Computed values

Formula  Space group  Functional  Heat of formation [eV/atom]
SnV  #191  SevenNet-l3i5 (machine-learned potential)  -0.1